Calculated properties

Calculations on ordered Ba₀.₅Ca₀.₅TiO₃ in P4mm (ε_[110] = +2%, uniaxial) with DFT (PBE) yield a strain energy per atom of 2.436 meV/atom and a uniaxial stress (tension positive) of 2.974 GPa. With DFT (PBE), we obtain for Ga₂SiO₅ in Pnnm (+1% biaxial strain parallel to (010)) a strain energy per atom of 1.584 meV/atom and an avg. in-plane stress (+ = tension) of 2.238 GPa. With DFT (r2SCAN), we obtain for ordered PbTe₀.₅S₀.₅ in R-3m (+3% (0001) biaxial strain, out-of-plane dimension fixed) a strain energy per atom of 17.66 meV/atom and an avg. in-plane stress (+ = tension) of 2.936 GPa. Calculations on HfSSe in R3m (ε_[1-100] = +2.4%, uniaxial) with PET-OMat-S+D3(BJ) (machine-learned potential) yield a strain energy per atom of 4.082 meV/atom and a uniaxial stress (tension positive) of 2.501 GPa. Calculations on ordered In₀.₅Al₀.₅N in P3m1 (-1% biaxial strain parallel to (0001)) with DFT (LDA) yield a strain energy per atom of 2.617 meV/atom and an avg. in-plane stress (+ = tension) of -3.378 GPa. With DFT (PBE), we obtain for ordered CdS₀.₁₂₅Se₀.₁₂₅Te₀.₇₅ in Pmm2 (-1% biaxial strain parallel to (100)) a strain energy per atom of 1.526 meV/atom and an avg. in-plane stress (+ = tension) of -0.657 GPa. Calculations on ordered SnS₀.₂₅Se₀.₂₅Te₀.₅ in P2/m (-1.5% biaxial strain parallel to (001)) with rev-vdW-DF2 yield a strain energy per atom of 2.594 meV/atom and an avg. in-plane stress (+ = tension) of -0.932 GPa. With SevenNet-l3i5 (machine-learned potential), we obtain for ordered Sn₀.₇₅Si₀.₂₅C in P-43m (+1.6% biaxial strain parallel to (001)) a strain energy per atom of 4.303 meV/atom and an avg. in-plane stress (+ = tension) of 2.905 GPa. With PBE+D3, we obtain for cubic RbZnF₃ (+2% biaxial strain parallel to (110)) a strain energy per atom of 4.319 meV/atom and an avg. in-plane stress (+ = tension) of 2.290 GPa. With DFT (PBEsol), we obtain for InGaAlN₃ in P3m1 (ε_[0001] = +2.4%, uniaxial) a strain energy per atom of 6.316 meV/atom and a uniaxial stress (tension positive) of 7.021 GPa. Calculations on cubic BaSnO₃ (ε_[001] = -1%, uniaxial) with DFT (r2SCAN) yield a strain energy per atom of 1.262 meV/atom and a uniaxial stress (tension positive) of -2.630 GPa. With DFT (PBEsol), we obtain for ordered Cs₂Sn₀.₅Ge₀.₅Br₆ in R-3m (+1.12% shear, axes [1-100] and [0001]) a strain energy per atom of 0.072 meV/atom and a τ of 0.060 GPa. Calculations on ordered Hf₀.₂₅Zr₀.₇₅O₂ in P-4m2 (ε_[001] = -3%, uniaxial) with PET-MAD-S 1.6 (machine-learned potential) yield a strain energy per atom of 9.939 meV/atom and a uniaxial stress (tension positive) of -9.832 GPa. Calculations on MnNiAl in P6₃/mmc (ε_[1-100] = -1%, uniaxial) with PET-OMat-S (machine-learned potential) yield a strain energy per atom of 0.835 meV/atom and a uniaxial stress (tension positive) of -2.164 GPa. Calculations on GaN (ε_[11-20] = +0.5%, uniaxial) with Tersoff (force field) yield a strain energy per atom of 0.231 meV/atom and a uniaxial stress (tension positive) of 1.315 GPa. Calculations on Nb₃AsP₂ in Imm2 (ε_[100] = -2%, uniaxial) with DFT (PBE) yield a strain energy per atom of 4.459 meV/atom and a uniaxial stress (tension positive) of -4.159 GPa. Calculations on ordered Sc₀.₅In₀.₂₅Ga₀.₂₅N in P2₁/m (-2.4% biaxial strain parallel to (001)) with DFT (PBEsol) (remark: doubtful) yield a strain energy per atom of 19.04 meV/atom. Calculations on Ba₂TiSnO₆ in P4/mmm (+2.4% biaxial strain parallel to (001)) with DFT (PBEsol) yield a strain energy per atom of 14.34 meV/atom and an avg. in-plane stress (+ = tension) of 7.103 GPa. Calculations on CaTl₂Si₂ in P4mm (+0.5% biaxial strain parallel to (110)) with DFT (PBEsol) yield a strain energy per atom of 0.286 meV/atom and an avg. in-plane stress (+ = tension) of 0.335 GPa. Calculations on ordered Sb₂Te₀.₇₅Se₂.₂₅ in Pm (ε_[010] = -1%, uniaxial) with PBE+D3(BJ) yield a strain energy per atom of 0.551 meV/atom and a uniaxial stress (tension positive) of -0.626 GPa. Calculations on TiCo₆Ge₆ in P6/mmm (-1.2% biaxial strain parallel to (11-20)) with CHGNet 0.3.0 (machine-learned potential) yield a strain energy per atom of 1.788 meV/atom and an avg. in-plane stress (+ = tension) of -1.977 GPa. Calculations on HfTi2Mo3N6 in P3m1 (+0.8% biaxial strain in the (0001) plane) with PET-OMAD-S (machine-learned potential) yield a strain energy per atom of 1.853 meV/atom and an avg. in-plane stress (+ = tension) of 3.638 GPa. With CHGNet 0.3.0 (machine-learned potential), we obtain for ordered In₀.₅Al₀.₅P₀.₅Sb₀.₅ in R3m (-1% biaxial strain parallel to (0001)) (remark: doubtful: it relaxed to a cell whose proportions differ from the given one's by over 8%) a strain energy per atom of 0.859 meV/atom and an avg. in-plane stress (+ = tension) of -0.511 GPa. With PET-OMat-S (machine-learned potential), we obtain for GeSb2Se2Te2 in R-3m (+1.5% biaxial strain in the (0001) plane) a strain energy per atom of 2.842 meV/atom and an avg. in-plane stress (+ = tension) of 0.950 GPa. Calculations on ordered BaTi₀.₅Zr₀.₅O₃ in P4/mmm (uniaxially strained by +2% along [100], zero transverse strain) with DFT (r2SCAN) yield a strain energy per atom of 5.300 meV/atom and a uniaxial stress (tension positive) of 6.034 GPa. Calculations on WTi3Si2Ge2 in Pm (-3.6% biaxial strain in the (001) plane, other dimensions held) with PET-OMat-S (machine-learned potential) yield a strain energy per atom of 41.00 meV/atom and an avg. in-plane stress (+ = tension) of -12.86 GPa. With DFT (LDA), we obtain for 3C-SiC in F-43m (+1% biaxial strain in the (111) plane) a strain energy per atom of 3.735 meV/atom and an avg. in-plane stress (+ = tension) of 5.884 GPa. Calculations on Ga2AlInSb4 in Pmm2 (+4.5% uniaxial strain along [010], other dimensions held) with PET-OMat-S (machine-learned potential) yield a strain energy per atom of 14.60 meV/atom and a uniaxial stress (tension positive) of 3.147 GPa. Calculations on ZnO (-0.75% biaxial strain parallel to (0001)) with Tersoff (force field) yield a strain energy per atom of 0.921 meV/atom and an avg. in-plane stress (+ = tension) of -1.685 GPa. With PET-OMat-S (machine-learned potential), we obtain for HfTi3Si4 in Pm (+2% uniaxial strain along [010]) a strain energy per atom of 3.541 meV/atom and a uniaxial stress (tension positive) of 3.566 GPa. Calculations on YBi₂O₄Cl in P4/mmm (+0.75% biaxial strain parallel to (110)) with DFT (LDA) yield a strain energy per atom of 1.068 meV/atom and an avg. in-plane stress (+ = tension) of 1.401 GPa. Calculations on ordered Hf₀.₅Zr₀.₂₅Ti₀.₂₅O₂ in Pmm2 (ε_[100] = -1.5%, uniaxial) with DFT (PBE) yield a strain energy per atom of 2.425 meV/atom and a uniaxial stress (tension positive) of -3.648 GPa.